1. amorphous Al2O3 film surface with an areal OH density of 7.2/nm², reaction O-H* + MoCp2H2 → O-MoH2(C5H5)* + CpH (MoCp2H2 = bis(cyclopentadienyl)dihydridomolybdenum) at a full inhibitor layer of bis(dimethylamino)dimethylsilane (bound by SiMe2(NMe2)2 + H* → SiC4H12N* + C2H7N; 1.8 per nm²), less one molecule per cell,, slab cell with a surface area of 1.11 nm²: r2SCAN+rVV10 (remark: not checked against measurements; one patch of a glass that a learned potential made; the slab has a lower form) transition-state energy (relative to the separated reactants) 0.89 eV, activation barrier (from the adsorbed state) 2.01 eV, shift of the transition-state energy by the inhibitor (inhibited less uninhibited surface, each at its best site) 0.28 eV, reaction energy (from the separated reactants to the adsorbed products) 0.32 eV, reaction energy (from the separated reactants to the separated products) 0.82 eV
2. near-interfacial V_O in an amorphous HfO2/Al2O3 bilayer, both layers amorphous, distance to interface 2 = 0.3 Å, in a-Al2O3, nearest neighbors 1 × Al, 2 × Hf: HISS (remark: one site in one model; the glass itself may hold the carrier; the defect moves or rebonds away from this site; not converged with the cell's size; a lower structure may be missing; the same calculation in HSE06 missed its lab check) transition level above valence band of amorphous HfO2 (+2/0) 5.46 eV
3. Σ43 (335)[1-10] symmetric tilt grain boundary in rock-salt TiN: DFT (r2SCAN) (remark: not checked against measurements) grain boundary energy 2.582 J/m², excess volume per area 0.38 Å
4. the reaction Ti(CH3)2Cp2* → Ti(cyclo[CCHCHCHCH])(CH3)2(Cp)* + H* on Si-terminated C49-TiSi2(021) (axes a < c < b): RPBE//rev-vdW-DF2 (remark: this method puts whole depositions too far uphill) reaction energy (each species adsorbed separately) 0.24 eV
5. mono-Cl-terminated Si(100)-(2×1) (one Cl bonded to each dimer atom), etch step (*Ge)(*Si)SiCl2 → the surface without it + SiCl2(g) (SiCl2 leaving; once the site has reacted with 1 Cl2; Ge in place of one of the site's Si neighbours), A = 1.18 nm² per surface cell: rev-vdW-DF2//r2SCAN+rVV10 (remark: r2SCAN+rVV10 missed its lab check on desorption; includes the strain of a crowded layer) reaction energy (to the separated products) 1.03 eV
6. monoclinic P21/c HfO2 with 3.12% cation-site Ca doping and 1.56% of O sites vacant for charge compensation, polar-phase (111) in-plane lattice, ε∥ = -1%, this phase in its lowest-energy epitaxial orientation, single quasirandom Hf31CaO63 supercell: r2SCAN+rVV10 (remark: the monoclinic phase is strongly distorted) density 9.866 g/cm³, effective polar phonon frequency 294 cm-1
7. Langmuir–Hinshelwood step RuCl2(CO)3* + SiH3* → RuCl(CO)3* + SiH3Cl* on the mixed Ru–Si termination of RuSi(110) (structure type CsCl): harmonic transition-state theory on r2SCAN+rVV10//rev-vdW-DF2 (remark: the same calculation in rev-vdW-DF2 missed its lab check on barriers; a lower path, on which other bonds change too, may exist; a much lower path may exist) log10 of the forward rate constant in s⁻¹ (200 °C, per site at unit coverages) -3.9, log10 of the forward rate constant in s⁻¹ (300 °C, per site at unit coverages) -1.0, log10 of the forward rate constant in s⁻¹ (400 °C, per site at unit coverages) 1.0, log10 of the backward rate constant in s⁻¹ (300 °C, per site at unit coverages) -6.3
8. MoOCl4 adsorbed on amorphous SiO2 (OSiMe3: 2.1 nm⁻², OH: 2.1 nm⁻²), molecularly adsorbed at 0.69 per nm²: r2SCAN+rVV10 (remark: one small patch, and a learned potential made the glass; the surface is metastable, as it has a lower form) deformation energy of the surface 0.04 eV, deformation energy of the adsorbate 0.00 eV, interaction energy of the deformed adsorbate and surface -0.64 eV, nonlocal dispersion term of the adsorption energy -0.41 eV, zero-point energy change on adsorption 0.01 eV, highest harmonic wavenumber of the adsorbate 1055 cm-1
9. cleavage of free SiCl(NH2)2⁺ into SiCl(NH2) and NH2 with the charge remaining on SiCl(NH2): ωB97M-V//ωB97X-D3(BJ) (remark: not checked against measurements) dissociation energy at 0 K 5.33 eV
10. CH3CH2C(O)CHCCHCHCH* on Ru(0001): optB88-vdW//rev-vdW-DF2 (remark: the same calculation in rev-vdW-DF2 missed its lab check) formation energy (against CH4(g), H2O(g) and H2(g)) 6.05 eV
11. non-crystalline InGaZnO4, O atom (bonded to 2 In, 1 Ga and 1 Zn at 1.94 to 2.19 Å), defect-free quenched configuration #5: HSE06 on r2SCAN geometries (remark: such values missed their lab check; a learned potential made the glass) quadrupole coupling C_Q of ¹⁷O 2.24 MHz
12. interstitial O in amorphous In-Ga-Zn oxide (In:Ga:Zn = 2:3:1), charge -1, with O bonded to Ga at 1.91 Å, Ga at 1.91 Å, In at 2.30 Å: DFT (r2SCAN) (remark: a learned potential made the glass; a lower form of another sort isn't counted) Bader charge of that O -1.05 e
13. (001)-oriented LaNiO3/P4mm-BaTiO3/LaNiO3 heterostructure with LaO-terminated electrodes under short-circuit boundary conditions, 17 cation planes thick, ending in TiO2, cubic perovskite LaNiO3 strained to fit the film, abrupt single-domain model, at the interface that the polarization points away from: r2SCAN+rVV10 (remark: not checked against measurements) distance from the film's outermost cations to the electrode's first plane 1.97 Å, buckling of the electrode's first plane 0.14 Å, Bader charge of the nearer half of the electrode 1.54 e/nm², mean Bader charge of the film's outermost O -1.31 e, greatest height of the film's O beyond its outermost cations 0.10 Å
14. surface step SiCl3OC(CH3)(CHC(CH3)(O))* → SiCl2OC(CH3)(CHC(CH3)(O))* + Cl* on the Ni/Si-terminated NiSi(111) surface: harmonic transition-state theory on r2SCAN+rVV10//rev-vdW-DF2 (remark: the same calculation in rev-vdW-DF2 missed its lab check on barriers; a lower, chelated state may have been missed; the saddle is mainly another motion than the bond's breaking) log10 of the forward rate constant in s⁻¹ (200 °C) 2.6, log10 of the forward rate constant in s⁻¹ (300 °C) 4.2, log10 of the forward rate constant in s⁻¹ (400 °C) 5.4
15. dissociative electron capture by gaseous GeF4(PH3) to give GeF3(PH3) + F⁻: r2SCAN-D4//ωB97X-D3(BJ) (remark: not checked against measurements) thermochemical threshold energy at 0 K 1.69 eV
16. bare WC(0001), ending in W, reaction Ru(EtCp)2 → C14H17Ru* + H* (by C-H scission; Ru(EtCp)2 = bis(ethylcyclopentadienyl)ruthenium) at a full inhibitor layer of aniline (bound by aniline → C6H6N* + ½ H2; 3.4 per nm²), 0.88 nm² cell, gas at 10 Pa: transition-state theory on r2SCAN+rVV10 (remark: not checked against measurements; an unconfirmed saddle; assumes that the H is carried off; crowded by its periodic images; other bonds change too; with estimated vibrations) log10 of the net rate per site in s⁻¹, ignoring competing reactions (150 °C) -4.0, log10 of the net rate per site in s⁻¹, ignoring competing reactions (250 °C) -3.4, log10 of the net rate per site in s⁻¹, ignoring competing reactions (350 °C) -3.0
17. 2H-molybdenum diselenide (P63/mmc, No. 194), Sn(Se): r2SCAN+rVV10 with HSE06 band edges (remark: such peaks were too low in GaN) emission peak if radiative (electron capture at charge 0) 0.66 eV
18. SiH3⁺ + OCH2CF3 + 2e⁻ channel in electron ionization of gas-phase SiH3(OCH2CF3): r2SCAN-D4//ωB97X-D3(BJ) (remark: not checked against measurements) thermochemical threshold energy at 0 K 12.74 eV
19. 3C-silicon carbide, Cu(C), defect charge +3, off-center Cu resembling an interstitial next to a vacancy, scattering by free carriers excluded, 1e20 defects per cm³: r2SCAN + T-matrix and Boltzmann transport (remark: this method missed its lab check on dopants that give free carriers; the defect's scattering is probably a little low; may not be converged in the phonon mesh) lattice thermal conductivity at 300 K (with only the defect's force-constant change) 217 W/(m K)
20. native copper oxide modeled as Cu2O(100) with 5.6 bridging OH nm⁻², reaction O-H* + Ru(acac)2(CO)2 → O-Ru(acac)(CO)2* + Hacac (Ru(acac)2(CO)2 = bis(acetylacetonato)dicarbonylruthenium), cell footprint 1.43 nm², gas pressure set to 10 Pa: transition-state theory on HSE06-D3(BJ)//r2SCAN+rVV10 (remark: not checked against measurements) Arrhenius activation energy of desorption of the gaseous product (250 °C) 1.24 eV, log10 of the rate constant of desorption of the gaseous product in s⁻¹ (250 °C) 6.7
21. gas-phase dissociative electron attachment e⁻ + MoCp(NH2)2 → MoCp(NH2) + NH2⁻: B2GP-PLYP-D3(BJ)//ωB97X-D3(BJ) (remark: not checked against measurements; a ground state's spin is unsure) thermochemical threshold energy at 0 K 2.45 eV
22. gas-phase reaction TaF4(OiPr) → TaHF4 + Me2CO: PBE0-D3(BJ) (remark: not checked against measurements) reaction enthalpy at 298 K 218.4 kJ/mol, reaction entropy at 298 K and 1 bar 161 J/(mol K)
23. gaseous PtCl3, name: platinum trichloride: binary-encounter-Bethe (BEB) theory on Hartree-Fock orbitals with an ωB97M-V threshold (remark: not checked against measurements; Hartree-Fock's electronic state may differ from DFT's) total electron-impact ionization cross section at 12 eV 0.0766 Å², total electron-impact ionization cross section at 15 eV 1.31 Å², total electron-impact ionization cross section at 20 eV 4.41 Å², total electron-impact ionization cross section at 30 eV 8.84 Å², total electron-impact ionization cross section at 50 eV 12.6 Å², total electron-impact ionization cross section at 70 eV 13.4 Å²
24. the reaction Al(CH3)ClI* → AlClI* + CH3* on Al-terminated γ-TiAl(110): optB88-vdW//rev-vdW-DF2 (remark: the same calculation in rev-vdW-DF2 missed its lab check) activation barrier from the adsorbed reactant 0.34 eV, energy of the transition state relative to the gas-phase reactant -1.48 eV
25. H2O on clean Ag(111), molecularly adsorbed at 0.87 per nm²: r2SCAN+rVV10 shortest bond from adsorbate O to surface Ag 2.54 Å, largest change in O-H bond length on adsorption 0.005 Å
26. CHNC* dissociation into CH* and CN* on Rh(111): harmonic transition-state theory on optB88-vdW//rev-vdW-DF2 (remark: the same calculation in rev-vdW-DF2 missed its lab check on barriers) log10 of the forward rate constant in s⁻¹ (200 °C) 7.6, log10 of the forward rate constant in s⁻¹ (300 °C) 8.6, log10 of the forward rate constant in s⁻¹ (400 °C) 9.3, log10 of the backward rate constant in s⁻¹ (300 °C, per site at unit coverages) 1.2
27. tetragonal (P42/nmc) ZrO2 with Ta on 3.12% of the cation sites and N on 1.56% of the anion sites, stress-free, one quasi-random Zr31TaO63N cell: r2SCAN+rVV10 (remark: this method missed its lab check) energy relative to the polar Pca21 phase 28.5 meV per formula unit
28. gas-phase dissociation Ta(NtBu)Cl3 → TaCl3 + NtBu: B2GP-PLYP-D3(BJ)//ωB97X-D3(BJ) (remark: not checked against measurements; a ground state's spin is unsure) bond dissociation energy at 0 K 6.64 eV
29. HfO2 (Pca21), Si migration by the interstitial mechanism, path: the lowest for long-range travel along one line, charge 0: DFT (r2SCAN) (remark: a rival form or path lies close; it may have changed its form; not checked against measurements) migration barrier at +2% biaxial strain in the (001) plane 1.137 eV
30. wurtzite AlN (P63mc), O on N's site next to a vacancy of N, charge +1, spin 1/2, about Cs symmetry, nucleus: Al with 2 N at 1.88 Å and 1 O at 1.99 Å, with the most spin: hybrid DFT (HSE06) quadrupole coupling eQVzz/h of ²⁷Al 15.5 MHz, field-gradient asymmetry η 0.01, net spin on the atom (in its Voronoi cell) 0.229 electrons, net s spin on the atom (in its PAW sphere) 0.044 electrons, net p spin on the atom (in its PAW sphere) 0.047 electrons, net d spin on the atom (in its PAW sphere) 0.006 electrons
31. the gas-phase dissociation PdMe⁺ → Pd + CH3⁺: ωB97M-V//ωB97X-D3(BJ) (remark: not checked against measurements) dissociation energy at 0 K 3.56 eV
32. isolated Li⁰–Os⁰ atom pair, for the lowest state found, signed by the polarity of the osmium end: scalar-relativistic r2SCAN dipole moment (1.5 Å apart) -2.51 D, dipole moment (1.6 Å apart) -2.80 D, dipole moment (1.8 Å apart) -3.25 D, dipole moment (2 Å apart) -3.64 D